Calculated properties

Compound; Case; Theory; Remark; Segregation energy E_seg (zero: solute substituting in bulk CuAl2, negative: bound) [eV]
S substituting for Al at the coincidence θ-CuAl2–TaN interface (Al-terminated CuAl2(001), N-terminated WC-type TaN(0001)); most open Al site substituted (one solute per 1.08 nm²), 3:15 commensurate cells, misorientation 15°, TaN strains 0.1% and -3.7%; r2SCAN meta-GGA; "not checked against measurements; an idealized interface, with no sites tried inside the TaN"; -0.49